{"compound": "reaction 2 RuCp2(g) + 3 SiH3N(CH3)2(g) → Ru2Si3(s) + 3 CH3NCH2(g) + 10 C2H2(g) + 6 H2(g)", "method": "optB88-vdW//rev-vdW-DF2", "remark": "this method missed its lab check, putting depositions too far uphill", "reaction energy from total electronic energies [eV]": 21.64, "reaction free energy at 200 °C with each gas at 1 bar [eV]": 9.92, "reaction free energy at 300 °C with each gas at 1 bar [eV]": 7.80, "reaction free energy at 400 °C with each gas at 1 bar [eV]": 5.66}
{"compound": "net ALD reaction Mo(CH2CHCHCH2)3 (g) + 3/2 NH3 (g) → Mo (s) + 21/4 C2H4 (g) + 3/2 HCN (g)", "method": "r2SCAN+rVV10//rev-vdW-DF2", "remark": "this method missed its lab check, putting depositions too far uphill", "reaction energy from total electronic energies [eV]": 3.64, "reaction free energy at 200 °C with each gas at 1 bar [eV]": -0.33, "reaction free energy at 300 °C with each gas at 1 bar [eV]": -1.08, "reaction free energy at 400 °C with each gas at 1 bar [eV]": -1.81}
{"compound": "Ir(s) growth from the gas-phase reactants IrF6 + 3 H2 with 6 HF as the gaseous by-product", "method": "r2SCAN+rVV10//rev-vdW-DF2", "remark": "this method missed its lab check, putting depositions too far uphill", "reaction energy from total electronic energies [eV]": -5.90, "reaction free energy at 200 °C with each gas at 1 bar [eV]": -7.11, "reaction free energy at 300 °C with each gas at 1 bar [eV]": -7.44, "reaction free energy at 400 °C with each gas at 1 bar [eV]": -7.76}
{"compound": "reaction Ni(iPr-amd)2(g) → Ni(s) + 2 CH3CH(CH3)NC(CH3)NC(CH3)CH3(g) + H2(g)", "system": "iPr-amd: N,N'-diisopropylacetamidinate", "method": "rev-vdW-DF2", "remark": "this method missed its lab check, putting depositions too far uphill", "reaction energy from total electronic energies [eV]": 0.79, "reaction free energy at 200 °C with each gas at 1 bar [eV]": -1.23, "reaction free energy at 300 °C with each gas at 1 bar [eV]": -1.58, "reaction free energy at 400 °C with each gas at 1 bar [eV]": -1.93}
{"compound": "reaction RhH(CO)4(g) → Rh(s) + 4 CO(g) + 1/2 H2(g)", "method": "RPBE//rev-vdW-DF2", "remark": "this method missed its lab check, putting depositions too far uphill", "reaction energy from total electronic energies [eV]": 2.20, "reaction free energy at 200 °C with each gas at 1 bar [eV]": -0.20, "reaction free energy at 300 °C with each gas at 1 bar [eV]": -0.65, "reaction free energy at 400 °C with each gas at 1 bar [eV]": -1.10}
{"compound": "reaction 2 NiCp2(g) + SiHCl3(g) + 3 H2(g) → Ni2Si(s) + 4 CpH(g) + 3 HCl(g)", "method": "rev-vdW-DF2", "remark": "this method missed its lab check, putting depositions too far uphill", "reaction energy from total electronic energies [eV]": -1.23, "reaction free energy at 200 °C with each gas at 1 bar [eV]": -1.88, "reaction free energy at 300 °C with each gas at 1 bar [eV]": -2.07, "reaction free energy at 400 °C with each gas at 1 bar [eV]": -2.24}
{"compound": "reaction Co(acac)3(g) + SiH4(g) → CoSi(s) + 9/4 CH3CHCHC(CH3)O(g) + 15/4 CO(g) + 7/2 H2(g)", "system": "acac: acetylacetonate", "method": "optB88-vdW//rev-vdW-DF2", "remark": "this method missed its lab check, putting depositions too far uphill", "reaction energy from total electronic energies [eV]": 5.35, "reaction free energy at 200 °C with each gas at 1 bar [eV]": -0.96, "reaction free energy at 300 °C with each gas at 1 bar [eV]": -2.12, "reaction free energy at 400 °C with each gas at 1 bar [eV]": -3.27}
{"compound": "reaction NiCp(NO)(g) + 3 SiH2I2(g) → NiSi2(s) + SiI2(g) + 2 C2H2(g) + CO(g) + NH3(g) + 4 HI(g)", "method": "optB88-vdW//rev-vdW-DF2", "remark": "this method missed its lab check, putting depositions too far uphill", "reaction energy from total electronic energies [eV]": 5.22, "reaction free energy at 200 °C with each gas at 1 bar [eV]": 1.50, "reaction free energy at 300 °C with each gas at 1 bar [eV]": 0.78, "reaction free energy at 400 °C with each gas at 1 bar [eV]": 0.06}
{"compound": "reaction Ru(PhEt)(chd)(g) → Ru(s) + 5/6 cyclo[C(CHCH2)CHCHCHCHCH](g) + C6H6(g) + 4/3 CH4(g)", "system": "PhEt: ethylbenzene, chd: 1,3-cyclohexadiene", "method": "rev-vdW-DF2", "remark": "this method missed its lab check, putting depositions too far uphill", "reaction energy from total electronic energies [eV]": -1.07, "reaction free energy at 200 °C with each gas at 1 bar [eV]": -2.88, "reaction free energy at 300 °C with each gas at 1 bar [eV]": -3.22, "reaction free energy at 400 °C with each gas at 1 bar [eV]": -3.57}
{"compound": "reaction Co(acac)2(g) + 2 SiH3N(CH3)2(g) → CoSi2(s) + 2 CH3NCH2(g) + 3 C2H2(g) + 4 CO(g) + 8 H2(g)", "system": "acac: acetylacetonate", "method": "rev-vdW-DF2", "remark": "this method missed its lab check, putting depositions too far uphill", "reaction energy from total electronic energies [eV]": 14.31, "reaction free energy at 200 °C with each gas at 1 bar [eV]": 3.14, "reaction free energy at 300 °C with each gas at 1 bar [eV]": 1.20, "reaction free energy at 400 °C with each gas at 1 bar [eV]": -0.75}
{"compound": "the reaction Ta(CH3O)5(g) + 2 SiH2Cl2(g) → TaSi2(s) + 5 CO(g) + 15/2 H2(g) + 4 HCl(g)", "method": "r2SCAN+rVV10//rev-vdW-DF2", "remark": "this method missed its lab check, putting depositions too far uphill", "reaction energy from total electronic energies [eV]": 14.46, "reaction free energy at 200 °C with each gas at 1 bar [eV]": 4.30, "reaction free energy at 300 °C with each gas at 1 bar [eV]": 2.58, "reaction free energy at 400 °C with each gas at 1 bar [eV]": 0.86}
{"compound": "reaction 3 Mo(CO)6(g) + 2 SiH2Cl2(g) → Mo3Si(s) + SiCl4(g) + 18 CO(g) + 2 H2(g)", "method": "optB88-vdW//rev-vdW-DF2", "remark": "this method missed its lab check, putting depositions too far uphill", "reaction energy from total electronic energies [eV]": 14.03, "reaction free energy at 200 °C with each gas at 1 bar [eV]": 2.41, "reaction free energy at 300 °C with each gas at 1 bar [eV]": 0.21, "reaction free energy at 400 °C with each gas at 1 bar [eV]": -1.96}